Simulation summary

Within PBEsol on HSE06 geometries, the Zr_Al–Zn_Al complex in wurtzite aluminum nitride (charge +1, spin 1/2, about Cs symmetry, nucleus: Al with 4 N at 1.87 to 1.90 Å, 1.9 Å from the atom with the most spin) is found to have a quadrupole coupling eQVzz/h of ²⁷Al of 4.04 MHz and a net spin on the atom (in its Voronoi cell) of 0.001 electrons.
Within r2SCAN on HSE06 geometries, vanadium (V, which isn't a vacancy) on Al's site in α-Al2O3 (space group R-3c) (charge -1, spin 3/2, about C3 symmetry, nucleus: Al with 6 O at 1.88 to 1.96 Å, 2.63 Å from the atom with the most spin) is found to have a quadrupole coupling eQVzz/h of ²⁷Al of 1.35 MHz and a net spin on the atom (in its Voronoi cell) of 0.006 electrons.